fluorinated cubic bixbyite In2O3(111) (bridging F: 3.4 nm⁻²), etch step *InF2 + *O + HF(g) + H2O(g) → *InF2-F + *O-H + H2O(g) (HF splitting its H-F bond over InF2 and O, with H2O as the proton's relay), 1.78 nm² cell / rev-vdW-DF2//r2SCAN+rVV10 (remark: not checked against measurements; no saddle was found; the barrier from the intact adsorbed state is unknown) / maximum energy increase from any state to any later state along the reaction path, counting desorption: 0.58 eV
In-Ga-Zn oxide (amorphous, 3:1:1 metal atomic ratio), In atom (bonded to 6 O at 2.13 to 2.24 Å), defect-free, quenched sample 6 / r2SCAN with semicore states (remark: such values missed their lab check, which had only other elements; a learned potential made the glass) / C_Q(¹¹⁵In): 153 MHz
LiF(100), ligand transfer F* + SiF3Cl → Cl* + SiF4, which hands Cl to a top Li atom (originally bonded to 5 F), 1.18 nm² cell / HSE06-D3(BJ)//r2SCAN+rVV10 (remark: not checked against measurements) / energy of adsorption before the reaction step (negative if bound): -0.49 eV / ΔE_rxn (separated reactants → separated products): -0.39 eV / energy of the adsorbed product state with respect to the separated reactants: -0.73 eV / E_des of the gaseous product: 0.34 eV
formation of RuH(C6H6)(CH3) from Ru(C6H6) and CH4 by gas-phase oxidative addition / PBE0-D3(BJ)//ωB97X-D3(BJ) (ωB97X-V for some structures) (remark: the same calculation in ωB97M-V missed its lab check on transition metals' reaction enthalpies) / enthalpy of reaction at 298 K: -71.4 kJ/mol
HCOOH* → HCOO* + H* on EtCp-precovered Rh(111) (1.9 EtCp/nm²), 1.57 nm² cell / rev-vdW-DF2 (remark: this method missed its lab check on clean surfaces' barriers) / transition-state energy relative to the adsorbed reactant: 0.13 eV / reverse Ea relative to isolated adsorbed products: 0.88 eV
amorphous silicon oxycarbide with 9% C and no H (modelled as Si42C10O64), reaction Si-C + H2S → Si-SH + H-C of one molecule with one Si-C bond, at one 1.93 Å bond picked as typical, with the attacked Si bonded to 2 O and 2 C, and the leaving C to 4 Si at angles of 108°, 111° and 127° to the bond / PBE0-D3(BJ) on r2SCAN+rVV10 geometries (remark: the same calculation in r2SCAN+rVV10 missed its lab check on reaction energies; the glass is a bond-switching model) / energy of reaction from the separated gas molecule and glass, negative when energetically favored: 0.45 eV
h-boron nitride, C_N-V_N associate, at the measured lattice, charge +1, spin 1/2, about Cs symmetry, nucleus: B with 2 N at 1.43 to 1.44 Å and 1 C at 1.51 Å, 1.51 Å from the atom with the most spin / r2SCAN on HSE06 geometries / e²qQ/h for ¹¹B: 4.21 MHz / Voronoi atomic spin population ρ: 0.019 electrons
rutile stannic oxide (space group P42/mnm), Zn_Sn defect, charge 0, spin 1, about C2v symmetry, nucleus: Zn with 4 O at 1.98 to 2.08 Å, part of the defect, 2.32 Å from the atom with the most spin / HSE (remark: a lower, rearranged state exists) / ⁶⁷Zn quadrupolar coupling constant CQ: 18.7 MHz / asymmetry parameter η: 0.36 / Voronoi atomic spin population ρ: -0.006 electrons / atomic s spin population ρs (PAW sphere): -0.002 electrons / Np↑ − Np↓ in the atom's PAW sphere: -0.004 electrons
reaction [Sr(C6H5O2)(H2O)7]⁺ ⇌ [Sr(C6H4O2)(H2O)6] + H2O + H⁺ in aqueous solution, ligand, in any protonation state: catecholate / ωB97M-V/SMD//B3LYP-D4 with no outer waters and a literature proton hydration energy (remark: this method missed its lab check; the method's mean absolute error on like measurements is 4.1 log units) / pK_a at 25 °C: 10.5 / standard-state reaction Gibbs free energy (25 °C): 59.9 kJ/mol
Al substituting for Cu at the Σ5 (310)[001] symmetric tilt grain boundary in θ-CuAl2, 2.2 solute atoms per nm² / r2SCAN + Landauer transport (remark: this method missed its lab check on pure metals' clean boundaries; may include another fault beside the boundary; the solute hardly binds there; the solute's site lies off the boundary plane; may not be converged) / solute-induced increase in specific grain boundary resistance: 0.088 fΩ m² / AR: 0.590 fΩ m² / mean electron reflection probability: 35.3 % / Landauer conductance per unit cross-sectional area: 0.5983 ×10¹⁵ S/m²
short-circuited IrO2(100)/Pca2_1-Hf0.5Zr0.5O2(001)/IrO2(100) heterostructure with each electrode terminated by its O plane, 8 cation planes thick, ordered alloy, rutile IrO2 strained to fit the film, abrupt single-domain model, polarization counted from cubic fluorite, with 1/2 O removed and 1/2 F added for each outermost cation at its top interface, polarized toward the top interface / PBEsol on r2SCAN+rVV10 geometries (remark: not checked against measurements; an electrode reconstructed; the film became distorted at an interface) / out-of-plane electric field Ez inside the film (negative if antiparallel to P): -9.1 MV/cm
CHNH on Al/Ni-terminated NiAl(110) with 5.3 preadsorbed Al(CH3) per nm², 0.94 nm² cell / rev-vdW-DF2 / Bader charge on the adsorbate (net): -1.17 e / change in work function due to adsorption: -0.18 eV / highest adsorbate normal-mode frequency (harmonic approximation): 3321 cm^-1
the aqueous oxidation of the Ge-Si bond of Ge(SiH3)3-SiH3 (a cluster model of SiGe) by HO2⁻, 3 further explicit waters, etchant at 1 mol/L, multistep oxidation / PBE0-D3(BJ)/SMD//B3LYP-D4 (remark: this method missed its lab check) / ΔG(INT2) vs. separated reactants (bond broken, site left vacant, 25 °C): 4.2 kJ/mol
a-In-Ga-O (cation ratio In:Ga = 3:1), O atom (bonded to 3 In; to 3 In and 1 Ga without the defect; 2.69 Å from the defect) at interstitial H (charge -1; as a hydroxyl; nearest metals Ga at 2.3 Å, In at 2.4 Å, Ga at 2.6 Å, In at 2.6 Å and In at 3.4 Å) / r²SCAN (remark: not checked against measurements; a learned potential made the glass; it may ionize in a larger cell; metals trap two of the electrons, and in HSE06 such forms are almost never as stable as charge +1; without the cell's charged background, about 0.2 eV higher per unit of positive charge; with the core hole its sign may differ) / initial-state O 1s core-level binding energy shift relative to the O average in the defect-free film: -0.69 eV / initial-state O 1s core-level shift (CLS) from the same atom's binding energy in the pristine structure: -0.68 eV
β-Si3N4(10-10) with 4.5 × 10¹⁴ NH2/cm² and 4.5 × 10¹⁴ NH/cm², etch step (*N)2SiF2 + HF(g) + HF(g) → (*N)SiF3 + *NH + HF(g) (HF breaking the Si-N back bond, with a second HF as the proton's relay; once the site has reacted with 1 HF), 1.32 nm² cell / HSE06-D3(BJ)//r2SCAN+rVV10 with a ωB97M-V cluster correction (remark: not checked against measurements) / ΔE (separated reactants → separated products): -1.04 eV / energy change on forming the adsorbed products from the separated reactants: -1.54 eV / desorption energy of the gas-phase product: 0.50 eV
clean InAs(001)(2×4)-β2, reaction Zn(C2H5)2(g) → ZnC2H5* + C2H5* (dissociative adsorption) at the two atoms of one dimer (bare As and bare As), the dimer is a top one, 2.96 nm² cell / r2SCAN+rVV10 / ΔZPE‡ (transition state minus adsorbed state): -0.03 eV / zero-point vibrational energy (ZPVE) correction to the TS energy, relative to the separated reactants: -0.03 eV / zero-point correction to E_ads before reaction: 0.00 eV / ΔZPE of reaction (separated reactants → product): 0.04 eV